compound; space group; system; theory; result
(221)-oriented L12 Mn3Sb surface; -; -; DFT (r2SCAN); work function 3.9 eV
monoclinic YRbBr4; C2/c, #15; -; r2SCAN+rVV10; net magnetic moment μ 0.0 μB per atom
TaFeSi; Pnma; interstitial He; DFT (r2SCAN); "Eb of one added He atom -4.61 eV; effective volume of one added helium atom 7.7 Å3; change in total magnetic moment of the cell on adding one He atom 0.30 μ_B"
orthorhombic SnK4Se4; Pnma, #62; -; r2SCAN+rVV10; "shear modulus G 9 GPa; Young's modulus E 23 GPa"
trigonal Zn2Rh3Sb; P-3m1, #164; -; DFT (r2SCAN); compression modulus 187 GPa
Laves phase Bi2Cs; Fd-3m, #227; -; r2SCAN+rVV10; "shear modulus G 13 GPa; Young's modulus E 33 GPa"
cubic TlAgY2; Fm-3m, #225; -; DFT (r2SCAN); "density ρ 7.97 g cm⁻³; E_hull (compound itself excluded from the hull) 9 meV atom⁻¹; atomization energy per atom 3.73 eV atom⁻¹; electronic DOS g(EF) 0.62 per eV per atom"
orthorhombic ZnRhSr2; Pnma, #62; -; DFT (r2SCAN); cell volume per atom 28 Å^3/atom